According to rev-vdW-DF2, InI (Cmcm) (+1.6% uniaxial strain along [010], other dimensions held) has an electron effective mass m* of 0.23 m_0. According to WC, NbMoV2Se8 (Pmmm) (remark: doubtful) has a highest spin magnetic moment among all atomic sites of 0.780 μB. According to r2SCAN, Ag2LiScCl6 (Fm-3m) (at 1.5 GPa) has a calculated minimum direct energy gap of 2.286 eV. At the MACE-MPA-0 (machine-learned potential) level, Pt2Co2SiGe3 (Pm) shows a lowest optical phonon frequency at Γ (imaginary shown as negative) of 64.69 cm⁻¹.